Calculated properties

crystal, symmetry, method, ΔHf [eV atom⁻¹]
Al₂Ru, "I4/mmm, No. 139", PBEsol, -0.66